* a 4-atom Al cluster on bare TiN(100), lowest heaped or upright form: r²SCAN+rVV10 shortest Al-Al distance in the cluster 2.57 Å, shortest distance to a surface N atom 1.91 Å, Bader charge transfer from the cluster to the support (positive when the cluster loses electrons) 1.24 e, net spin magnetization of the cluster by Hirshfeld partitioning 0.0 μ_B, cluster adhesion energy referenced to the unrelaxed gas-phase cluster in its supported shape (positive means bound) 6.61 eV
* Al_4 on clean InP(110), lowest-energy flat-lying configuration: r²SCAN+rVV10 (remark: may include a change of the surface itself; the flat form isn't level) shortest Al-Al distance in the cluster 2.57 Å, shortest distance to a surface P atom 2.41 Å, Bader charge transfer from the cluster to the support (positive when the cluster loses electrons) 2.75 e, net spin magnetization of the cluster by Hirshfeld partitioning 0.0 μ_B, cluster adhesion energy referenced to the unrelaxed gas-phase cluster in its supported shape (positive means bound) 6.86 eV
* 2-atom aluminum cluster on the (0001) surface of ruthenium, lowest-energy flat-lying configuration: r²SCAN+rVV10 (remark: the program warned about an electronic state) shortest Al-Al distance in the cluster 2.82 Å, shortest distance to a surface Ru atom 2.46 Å, Bader charge transfer from the cluster to the support (positive when the cluster loses electrons) 2.28 e, net spin magnetization of the cluster by Hirshfeld partitioning 0.0 μ_B, cluster adhesion energy referenced to the unrelaxed gas-phase cluster in its supported shape (positive means bound) 7.36 eV
* 2-atom Al cluster supported on α-cristobalite SiO2(101) with a single-silanol density of 4.9 nm⁻², lowest-energy 3D or upright configuration: r²SCAN+rVV10 shortest Al-Al distance in the cluster 2.55 Å, shortest distance to a surface O atom 2.02 Å, Bader charge transfer from the cluster to the support (positive when the cluster loses electrons) 0.24 e, net spin magnetization of the cluster by Hirshfeld partitioning 1.6 μ_B, cluster adhesion energy referenced to the unrelaxed gas-phase cluster in its supported shape (positive means bound) 0.77 eV
* Al_6/θ-TaN(0001)-Ta (clean surface, Ta-terminated), lowest-energy 3D or upright configuration: DFT (PBEsol) shortest Al-Al distance in the cluster 2.56 Å, shortest distance to a surface Ta atom 2.65 Å, Bader charge transfer from the cluster to the support (positive when the cluster loses electrons) 0.32 e, net spin magnetization of the cluster by Hirshfeld partitioning 0.0 μ_B, cluster adhesion energy referenced to the unrelaxed gas-phase cluster in its supported shape (positive means bound) 14.36 eV
* 5-atom aluminum cluster on the (111) surface of rhodium, lowest-energy 3D or upright configuration: DFT (PBEsol) shortest Al-Al distance in the cluster 2.58 Å, shortest distance to a surface Rh atom 2.36 Å, Bader charge transfer from the cluster to the support (positive when the cluster loses electrons) 4.44 e, net spin magnetization of the cluster by Hirshfeld partitioning 0.0 μ_B, cluster adhesion energy referenced to the unrelaxed gas-phase cluster in its supported shape (positive means bound) 14.33 eV
* a 3-atom Al cluster on Al(111), lowest heaped or upright form: r²SCAN+rVV10 shortest Al-Al distance in the cluster 2.64 Å, shortest distance to a surface Al atom 2.65 Å, net spin magnetization of the cluster by Hirshfeld partitioning 0.0 μ_B, cluster adhesion energy referenced to the unrelaxed gas-phase cluster in its supported shape (positive means bound) 4.42 eV
* 2-atom Al cluster on bare NiSi(010), in the setting Pnma, whose b is the shortest axis, lowest-energy configuration found, surface reaction allowed: r²SCAN+rVV10 (remark: may include a change of the surface itself; it reacts with the surface, and a lower structure may well be missing; the thin slab distorts; the surface is metastable, as it has a lower form) shortest Al-Al distance in the cluster 3.12 Å, shortest distance to a surface Ni atom 2.35 Å, Bader charge transfer from the cluster to the support (positive when the cluster loses electrons) 3.06 e, net spin magnetization of the cluster by Hirshfeld partitioning 0.0 μ_B, cluster adhesion energy referenced to the unrelaxed gas-phase cluster in its supported shape (positive means bound) 7.41 eV
* adsorbed Al4 cluster on fully H-capped 4H-SiC(0001) (one Si–H bond per top-layer Si), lowest-energy flat-lying configuration: r²SCAN+rVV10 shortest Al-Al distance in the cluster 2.62 Å, shortest distance to a surface H atom 1.99 Å, Bader charge transfer from the cluster to the support (positive when the cluster loses electrons) 0.49 e, net spin magnetization of the cluster by Hirshfeld partitioning 0.0 μ_B, cluster adhesion energy referenced to the unrelaxed gas-phase cluster in its supported shape (positive means bound) 0.68 eV
* Al3 cluster adsorbed on monolayer WSe2, lowest-energy 3D or upright configuration: r²SCAN+rVV10 shortest Al-Al distance in the cluster 2.51 Å, shortest distance to a surface Se atom 2.60 Å, Bader charge transfer from the cluster to the support (positive when the cluster loses electrons) 0.57 e, net spin magnetization of the cluster by Hirshfeld partitioning 0.7 μ_B, cluster adhesion energy referenced to the unrelaxed gas-phase cluster in its supported shape (positive means bound) 0.85 eV
* a 4-atom Al cluster on monolayer MoS2, lowest flat-lying form: r²SCAN+rVV10 shortest Al-Al distance in the cluster 2.61 Å, shortest distance to a surface S atom 2.43 Å, Bader charge transfer from the cluster to the support (positive when the cluster loses electrons) 1.57 e, net spin magnetization of the cluster by Hirshfeld partitioning 0.0 μ_B, cluster adhesion energy referenced to the unrelaxed gas-phase cluster in its supported shape (positive means bound) 2.39 eV
* 5-atom aluminum cluster on the (110) surface of tantalum, lowest-energy 3D or upright configuration: r²SCAN+rVV10 shortest Al-Al distance in the cluster 2.58 Å, shortest distance to a surface Ta atom 2.66 Å, net spin magnetization of the cluster by Hirshfeld partitioning 0.0 μ_B, cluster adhesion energy referenced to the unrelaxed gas-phase cluster in its supported shape (positive means bound) 12.01 eV
* Al_6 on clean ZrN(100), lowest-energy flat-lying configuration: r²SCAN+rVV10 shortest Al-Al distance in the cluster 3.02 Å, shortest distance to a surface N atom 2.00 Å, Bader charge transfer from the cluster to the support (positive when the cluster loses electrons) 1.24 e, net spin magnetization of the cluster by Hirshfeld partitioning 0.0 μ_B, cluster adhesion energy referenced to the unrelaxed gas-phase cluster in its supported shape (positive means bound) 13.75 eV
* supported cluster of 2 aluminum atoms on bare β-Si3N4(0001), lowest-energy flat-lying configuration: r²SCAN+rVV10 (remark: the surface is metastable, as it has a lower form) shortest Al-Al distance in the cluster 2.59 Å, shortest distance to a surface N atom 1.86 Å, Bader charge transfer from the cluster to the support (positive when the cluster loses electrons) 2.69 e, net spin magnetization of the cluster by Hirshfeld partitioning 0.0 μ_B, cluster adhesion energy referenced to the unrelaxed gas-phase cluster in its supported shape (positive means bound) 7.14 eV
* 4-atom Al cluster on a single sheet of h-BN, lowest-energy 3D or upright configuration: r²SCAN+rVV10 shortest Al-Al distance in the cluster 2.50 Å, shortest distance to a surface N atom 2.17 Å, Bader charge transfer from the cluster to the support (positive when the cluster loses electrons) 0.18 e, net spin magnetization of the cluster by Hirshfeld partitioning 0.0 μ_B, cluster adhesion energy referenced to the unrelaxed gas-phase cluster in its supported shape (positive means bound) 0.53 eV
* a 4-atom Al cluster on bare GaN(10-10), lowest heaped or upright form: r²SCAN+rVV10 shortest Al-Al distance in the cluster 2.46 Å, shortest distance to a surface N atom 1.84 Å, Bader charge transfer from the cluster to the support (positive when the cluster loses electrons) 2.25 e, net spin magnetization of the cluster by Hirshfeld partitioning 0.0 μ_B, cluster adhesion energy referenced to the unrelaxed gas-phase cluster in its supported shape (positive means bound) 6.67 eV
* a 2-atom Al cluster on Si(111), with one CH3 on each top Si atom, lowest heaped or upright form: r²SCAN+rVV10 shortest Al-Al distance in the cluster 2.48 Å, shortest distance to a surface H atom 3.00 Å, Bader charge transfer from the cluster to the support (positive when the cluster loses electrons) 0.03 e, net spin magnetization of the cluster by Hirshfeld partitioning 1.9 μ_B, cluster adhesion energy referenced to the unrelaxed gas-phase cluster in its supported shape (positive means bound) 0.20 eV
* Al4 cluster adsorbed on the bare WC(0001) surface with W termination, lowest-energy flat-lying configuration: r²SCAN+rVV10 shortest Al-Al distance in the cluster 2.54 Å, shortest distance to a surface W atom 2.55 Å, net spin magnetization of the cluster by Hirshfeld partitioning 0.0 μ_B, cluster adhesion energy referenced to the unrelaxed gas-phase cluster in its supported shape (positive means bound) 11.51 eV
* 6-atom aluminum cluster on the (0001) surface of titanium, lowest-energy flat-lying configuration: DFT (PBEsol) (remark: the program warned about an electronic state; the slab's magnetism may be an artefact) shortest Al-Al distance in the cluster 2.68 Å, shortest distance to a surface Ti atom 2.70 Å, net spin magnetization of the cluster by Hirshfeld partitioning 0.0 μ_B, cluster adhesion energy referenced to the unrelaxed gas-phase cluster in its supported shape (positive means bound) 13.59 eV
* 4-atom aluminum cluster on the (100) surface of copper, lowest-energy flat-lying configuration: r²SCAN+rVV10 shortest Al-Al distance in the cluster 2.66 Å, shortest distance to a surface Cu atom 2.42 Å, Bader charge transfer from the cluster to the support (positive when the cluster loses electrons) 3.23 e, net spin magnetization of the cluster by Hirshfeld partitioning 0.0 μ_B, cluster adhesion energy referenced to the unrelaxed gas-phase cluster in its supported shape (positive means bound) 9.73 eV
* a 4-atom Al cluster on bare monoclinic HfO2(-111), lowest flat-lying form: r²SCAN+rVV10 shortest Al-Al distance in the cluster 2.53 Å, shortest distance to a surface O atom 1.80 Å, Bader charge transfer from the cluster to the support (positive when the cluster loses electrons) 1.47 e, net spin magnetization of the cluster by Hirshfeld partitioning 0.0 μ_B, cluster adhesion energy referenced to the unrelaxed gas-phase cluster in its supported shape (positive means bound) 5.65 eV